Within DFT (PBE), K₂Au₂GeSe₄ (010) (Fddd, #70) (thickness t = 7.0 Å) is found to have an average nearest-neighbor distance of 2.612 Å, a film thickness measured between the outermost atomic centers of 6.167 Å and a separation of the closest pair of atoms of 2.400 Å. Within DFT (PBE), ordered In₀.₅Al₀.₅P₀.₅Sb₀.₅ (112̄0) (P3m1, #156) (thickness t = 8.5 Å) is found to have an average nearest-neighbor distance of 2.513 Å, a film thickness measured between the outermost atomic centers of 7.702 Å and a separation of the closest pair of atoms of 2.354 Å. ordered Ta₀.₅Nb₀.₅C (110) (P4/mmm, #123) (thickness t = 4.4 Å) was studied in DFT (PBEsol), where its average nearest-neighbor distance equals 2.131 Å, its film thickness measured between the outermost atomic centers equals 2.268 Å and its separation of the closest pair of atoms equals 2.114 Å. CaC₂-I (110) (I4/mmm, #139) (thickness t = 8.1 Å) was studied in DFT (r2SCAN), where its average nearest-neighbor distance equals 1.696 Å, its film thickness measured between the outermost atomic centers equals 5.534 Å and its separation of the closest pair of atoms equals 1.254 Å. The (110) surface of HfTi2N3 (I4/mmm) (6.5 Å film) was studied in DFT (PBEsol), where its average nearest-neighbor distance equals 2.063 Å, its film thickness measured between the outermost atomic centers equals 4.545 Å and its separation of the closest pair of atoms equals 1.979 Å. Within DFT (PBEsol), the (110) surface of HfTaC2 (P4/mmm) (6.8 Å film) is found to have an average nearest-neighbor distance of 2.203 Å, a film thickness measured between the outermost atomic centers of 4.583 Å and a separation of the closest pair of atoms of 2.087 Å. In₃Sr (0001) (P6₃/mmc, #194) (thickness t = 7.5 Å) was studied in DFT (PBEsol), where its average nearest-neighbor distance equals 3.180 Å, its film thickness measured between the outermost atomic centers equals 5.343 Å and its separation of the closest pair of atoms equals 3.111 Å. Within DFT (PBEsol), the (110) surface of PtSn4 (Ccce) (5.6 Å film) is found to have an average nearest-neighbor distance of 2.674 Å, a film thickness measured between the outermost atomic centers of 4.690 Å and a separation of the closest pair of atoms of 2.651 Å. Within DFT (PBE), face-centered cubic Co (001) (thickness t = 8.8 Å) is found to have an average nearest-neighbor distance of 2.453 Å, a film thickness measured between the outermost atomic centers of 6.949 Å and a separation of the closest pair of atoms of 2.444 Å. Within DFT (PBEsol), the (11-20) surface of Bh CoPt (P-6m2) (9.4 Å film) is found to have an average nearest-neighbor distance of 2.480 Å, a film thickness measured between the outermost atomic centers of 7.978 Å and a separation of the closest pair of atoms of 2.367 Å. Within DFT (PBE), NiAs-type CrSb (101̄0) (thickness t = 13.9 Å) is found to have an average nearest-neighbor distance of 2.727 Å, a film thickness measured between the outermost atomic centers of 12.73 Å and a separation of the closest pair of atoms of 2.713 Å. AuCu₂Sn (100) (Ama2, #40) (thickness t = 4.3 Å) was studied in DFT (PBEsol), where its average nearest-neighbor distance equals 2.613 Å, its film thickness measured between the outermost atomic centers equals 2.397 Å and its separation of the closest pair of atoms equals 2.504 Å. Within DFT (PBE), BiNbO₄ (010) (P2/c, #13) (thickness t = 5.7 Å) is found to have an average nearest-neighbor distance of 1.959 Å, a film thickness measured between the outermost atomic centers of 4.701 Å and a separation of the closest pair of atoms of 1.807 Å. A (101̄0) slab of stumpflite (PtSb) (thickness t = 11.0 Å) was studied in DFT (PBE), where its average nearest-neighbor distance equals 2.748 Å, its film thickness measured between the outermost atomic centers equals 9.386 Å and its separation of the closest pair of atoms equals 2.726 Å. ordered PtGe₀.₅Si₀.₅ (100) (Pmma, #51) (thickness t = 7.5 Å) was studied in DFT (PBE), where its average nearest-neighbor distance equals 2.473 Å, its film thickness measured between the outermost atomic centers equals 5.283 Å and its separation of the closest pair of atoms equals 2.466 Å. The (100) surface of LiInO2 (I41/amd) (6.5 Å film) was studied in DFT (PBEsol), where its average nearest-neighbor distance equals 2.117 Å, its film thickness measured between the outermost atomic centers equals 4.555 Å and its separation of the closest pair of atoms equals 2.093 Å. Within DFT (PBE), the (010) surface of TiRuO4 (Cmmm) (13.3 Å film) is found to have an average nearest-neighbor distance of 1.922 Å, a film thickness measured between the outermost atomic centers of 12.66 Å and a separation of the closest pair of atoms of 1.812 Å. zinc-blende CdTe (110) (F4̄3m, #216) (thickness t = 4.6 Å) was studied in DFT (PBEsol), where its average nearest-neighbor distance equals 2.745 Å, its film thickness measured between the outermost atomic centers equals 2.827 Å and its separation of the closest pair of atoms equals 2.745 Å. alpha-CsCl (110) (Pm3̄m, #221) (thickness t = 11.5 Å) was studied in DFT (PBEsol), where its average nearest-neighbor distance equals 3.475 Å, its film thickness measured between the outermost atomic centers equals 8.556 Å and its separation of the closest pair of atoms equals 3.471 Å. A freestanding sheet of Bi₂Sb₄Se₃Te₆ (C2/m, #12) (1 monolayer) was studied in PBE+D3(BJ), where its average nearest-neighbor distance equals 2.980 Å, its out-of-plane distance between the outermost atoms equals 7.219 Å, its unit-cell edge length a equals 4.191 Å and its cell parameter along the b axis equals 21.80 Å. Within DFT (PBEsol), CaGaGeH (P3m1, #156) (remark: doubtful) is found to have an average nearest-neighbor distance of 2.078 Å. Within DFT (PBEsol), C40 TaSi₂ (0001) (thickness t = 4.4 Å) is found to have an average nearest-neighbor distance of 2.557 Å, a film thickness measured between the outermost atomic centers of 2.396 Å and a separation of the closest pair of atoms of 2.557 Å. ordered Cd₀.₅Hg₀.₅Te (112̄0) (R3m, #160) (thickness t = 4.7 Å) was studied in DFT (PBE), where its average nearest-neighbor distance equals 2.781 Å, its film thickness measured between the outermost atomic centers equals 2.861 Å and its separation of the closest pair of atoms equals 2.776 Å. ZnBi (010) (Pbca, #61) (thickness t = 4.1 Å) was studied in DFT (PBE), where its average nearest-neighbor distance equals 2.642 Å, its film thickness measured between the outermost atomic centers equals 2.257 Å and its separation of the closest pair of atoms equals 2.556 Å.